DFT results

Sc2CrHfS6 (R3, rhombohedral) | r²SCAN | mean electron mass: 3.20 m_e
K3Na3CuBr8 (C2/m, monoclinic) | r2SCAN+U+rVV10 | volume: 30.6 Å³/atom
SiTeCl (C2/m, monoclinic) | r2SCAN+rVV10 | nearest neighbours (Si–Cl): 2.06 Å | nearest neighbours (Si–Te): 2.51 Å
PbZn2(BO3)2 (Pccn, orthorhombic) | r²SCAN | field gradient Vzz (Pb): -26.2 ×10²¹ V/m² | field gradient's asymmetry (Pb): 0.65 | field gradient Vzz (Zn): -1.89 ×10²¹ V/m² | field gradient's asymmetry (Zn): 0.94 | quadrupole coupling size (Zn): 5.58 MHz | highest NQR line (Zn): 1.49 MHz